At the r2SCAN level, Ca₃B₂N₄ (R-3, #148) shows a high-frequency dielectric constant of 4.04, a frequency of the lowest-lying optical mode of 59 cm^-1, a highest Γ-point phonon frequency including LO–TO splitting of 1804 cm^-1 and an inverse effective dielectric constant (1/ε_∞ − 1/ε_0) of 0.177.
At the r2SCAN level, Cu₂SiSe₃ (Cc, #9) shows a high-frequency dielectric constant of 10.32, a lowest zone-center optical phonon frequency of 53 cm^-1, a highest Γ-point phonon frequency including LO–TO splitting of 445 cm^-1 and an inverse effective dielectric constant (1/ε_∞ − 1/ε_0) of 0.0153.